Q: What does r2SCAN meta-GGA give for Mg4As2Se (space group P-6m2)?
A: The formation energy is -0.78 eV/atom.

Q: What does rSCAN give for Re2Se3Te (space group #164)?
A: The density of states within about 0.4 eV of the Fermi level is 0.722 states/eV per atom.

Task: estimate the MEAM (force field) result for CoFe (space group #65) (under uniaxial strain of +1% in the [001] direction).
Answer: energy relative to the unstrained cell 0.798 meV/atom and uniaxial stress, positive in tension 2.252 GPa

Task: estimate the PET-OMat-S (machine-learned potential) result for Sn2CTe6 (space group C222) (at 1 GPa).
Answer: volume 42.8 Å³/atom